* monoclinic AsITe (C2/m): rev-vdW-DF2 volume per atom 31.9 Å³ per atom